crystal & system & method & remark & longitudinal sound velocity v33^D [km/s] \\
\hline
wurtzite ZnO with Na on 4.17% of the cation sites and Ga on 4.17% of the cation sites & stress-free, one quasi-random Zn44Na2Ga2O48 cell & DFT-PBEsol & not checked against measurements & 6.28 \\
wurtzite AlN co-doped with Zn (8.33% of cation sites) and Zr (8.33% of cation sites) & (0001) growth plane, +1% biaxial strain, disorder represented by a single quasi-random Al40Zn4Zr4N48 supercell & DFT-PBEsol & not checked against measurements & 9.10 \\
wurtzite-structure AlN with an overall cation-site Sc fraction of 25% and the dopants filling adjacent cation layers along c in turn & no applied stress or strain, modeled with an Al36Sc12N48 cell & r2SCAN+rVV10 & - & 9.99 \\
wurtzite AlN co-doped with Mg (16.7% of cation sites) and Ti (16.7% of cation sites) & (0001) growth plane, -3% biaxial strain, disorder represented by a single quasi-random Al32Mg8Ti8N48 supercell & DFT-PBEsol & not checked against measurements & 9.90 \\
wurtzite GaN co-doped with Be (4.17% of cation sites) and Sn (4.17% of cation sites) & zero external stress, random alloy modelled by one Ga44Be2Sn2N48 SQS & DFT-HSE06 & not checked against measurements & 8.10 \\
wurtzite AlN with Mg on 6.25% of the cation sites and compensating vacancies on 2.08% of the N sites & zero external stress, random alloy modelled by one Al45Mg3N47 SQS & DFT (LDA) & - & 10.54 \\
scandium-doped wurtzite GaN (12.5% of cation sites) & zero external stress, random alloy modelled by one Ga42Sc6N48 SQS & r2SCAN+rVV10 & not checked against measurements & 7.73 \\
yttrium-doped wurtzite AlN (16.7% of cation sites) & (0001) growth plane, 0% biaxial strain, disorder represented by a single quasi-random Al40Y8N48 supercell & DFT-PBEsol & not checked against measurements & 8.97 \\
wurtzite AlN with Sc on 41.7% of the cation sites & (0001) film at 0% biaxial strain, one quasi-random Al28Sc20N48 cell & DFT-PBEsol & not checked against measurements & 7.93 \\
wurtzite Al0.67Sc0.33N with La on 8.33% of the cation sites & (0001) film at +2% biaxial strain, one quasi-random Al28Sc16La4N48 cell & DFT-PBEsol & not checked against measurements & 7.65 \\
wurtzite AlN co-doped with Ca (16.7% of cation sites) and Si (16.7% of cation sites) & (0001) growth plane, +1% biaxial strain, disorder represented by a single quasi-random Al32Ca8Si8N48 supercell & DFT-r2SCAN & not checked against measurements & 9.56 \\
lanthanum-doped wurtzite Al0.75Sc0.25N (16.7% of cation sites) & (0001) growth plane, 0% biaxial strain, disorder represented by a single quasi-random Al28Sc12La8N48 supercell & r2SCAN+rVV10 & not checked against measurements & 7.63 \\
wurtzite GaN with La on 8.33% of the cation sites & (0001) film at +1% biaxial strain, one quasi-random Ga44La4N48 cell & r2SCAN+rVV10 & not checked against measurements & 7.39 \\
zinc-doped wurtzite BeO (33.3% of cation sites) & zero external stress, random alloy modelled by one Be32Zn16O48 SQS & DFT-HSE06 & not checked against measurements & 8.87 \\
wurtzite AlN co-doped with Mg (8.33% of cation sites) and Ti (8.33% of cation sites) & (0001) growth plane, +2% biaxial strain, disorder represented by a single quasi-random Al40Mg4Ti4N48 supercell & DFT-PBEsol & not checked against measurements & 9.35 \\
lanthanum-doped wurtzite Al0.75Sc0.25N (8.33% of cation sites) & (0001) growth plane, -2% biaxial strain, disorder represented by a single quasi-random Al32Sc12La4N48 supercell & DFT-PBEsol & not checked against measurements & 8.33 \\
wurtzite Al0.75Sc0.25N with Ga on 16.7% of the cation sites & (0001) film at +2% biaxial strain, one quasi-random Al28Sc12Ga8N48 cell & r2SCAN+rVV10 & not checked against measurements & 8.51 \\
wurtzite GaN co-doped with Zn (16.7% of cation sites) and Ti (16.7% of cation sites) & zero external stress, random alloy modelled by one Ga32Zn8Ti8N48 SQS & r2SCAN+rVV10 & not checked against measurements & 7.59 \\
wurtzite-type AlN with Sc substituting 50% of the cations in c-axis-oriented columns & no applied stress or strain, modeled with an Al24Sc24N48 cell & DFT (LDA) & - & 7.99 \\
wurtzite GaN co-doped with Ca (33.3% of cation sites) and Nb (16.7% of cation sites) & zero external stress, random alloy modelled by one Ga24Ca16Nb8N48 SQS & DFT-r2SCAN & not checked against measurements & 4.69 \\
wurtzite Al0.75Sc0.25N with Zn on 12.5% of the cation sites and compensating vacancies on 4.17% of the N sites & zero external stress, random alloy modelled by one Al30Sc12Zn6N46 SQS & DFT-HSE06 & - & 8.30 \\
yttrium-doped wurtzite GaN (8.33% of cation sites) & (0001) growth plane, -2% biaxial strain, disorder represented by a single quasi-random Ga44Y4N48 supercell & DFT (LDA) & not checked against measurements & 7.76 \\
wurtzite AlN co-doped with Mg (16.7% of cation sites) and Hf (16.7% of cation sites) & zero external stress, random alloy modelled by one Al32Mg8Hf8N48 SQS & DFT-HSE06 & - & 7.68 \\
lanthanum-doped wurtzite GaN (16.7% of cation sites) & (0001) growth plane, -2% biaxial strain, disorder represented by a single quasi-random Ga40La8N48 supercell & r2SCAN+rVV10 & not checked against measurements & 7.00 \\
wurtzite Al0.67Sc0.33N co-doped with Ti on 2.08% of cation sites and C on 2.08% of anion sites & zero external stress, random alloy modelled by one Al31Sc16TiCN47 SQS & DFT-PBEsol & - & 8.37 \\
wurtzite Al0.67Sc0.33N co-doped with Ca on 8.33% of cation sites and O on 8.33% of anion sites & zero external stress, random alloy modelled by one Al28Sc16Ca4N44O4 SQS & r2SCAN+rVV10 & - & 8.60 \\
wurtzite AlN co-doped with Zn (4.17% of cation sites) and Sn (4.17% of cation sites) & zero external stress, random alloy modelled by one Al44Zn2Sn2N48 SQS & DFT-PBEsol & - & 10.16 \\
wurtzite AlN with In on 12.5% of the cation sites and Gd on 12.5% of the cation sites & stress-free, one quasi-random Al36In6Gd6N48 cell & DFT-HSE06 & - & 8.16 \\
wurtzite ZnO co-doped with Na (8.33% of cation sites) and Y (8.33% of cation sites) & zero external stress, random alloy modelled by one Zn40Na4Y4O48 SQS & DFT-PBEsol & not checked against measurements & 5.73 \\
wurtzite GaN with Mg on 25% of the cation sites and W on 8.33% of the cation sites & stress-free, one quasi-random Ga32Mg12W4N48 cell & DFT (LDA) & not checked against measurements; the gap is narrow, which makes responses unsure & 6.99 \\
wurtzite GaN with Zn on 12.5% of the cation sites and compensating vacancies on 4.17% of the N sites & zero external stress, random alloy modelled by one Ga42Zn6N46 SQS & r2SCAN+rVV10 & not checked against measurements & 7.70 \\
wurtzite Al0.75Sc0.25N with Gd on 4.17% of the cation sites & stress-free, one quasi-random Al34Sc12Gd2N48 cell & DFT-r2SCAN & - & 8.84 \\